DFT results

otherwise H-passivated (110) surface of Si, band of the Si-H stretch of SiH bonded to Ge and two Si (one mode per cell) beside the reacting site before the step SiH2Cl2(g) → SiH2Cl* + Cl* (at two bonded surface atoms (bare Ge and bare Ge)), 1.3 nm² cell
functional: PBEsol
remark: not checked against measurements; rough, from few k-points
absolute IR intensity A per cell (E ∥ surface, both directions summed): 77 km/mol

SiO₂(101) (α-cristobalite, 4.9 single silanols/nm²), band of the O-H stretch of weakly hydrogen-bonded OH bonded to Si (the lower in wavenumber of 2 such; one mode per cell) at the reacting site before the step Mg-O-H* + Hf(NMe2)4 → Mg-O-Hf(NMe2)3* + HNMe2 (earlier: MgCp2 binds at O-H and loses Cp as CpH, then H2O replaces the grafted group's Cp with OH, releasing CpH), 1.6 nm² cell
functional: PBEsol
remark: not checked against measurements; other bonds also changed, which the equation doesn't show
per-cell infrared absorption intensity for light polarized normal to the surface: 0.0 km/mol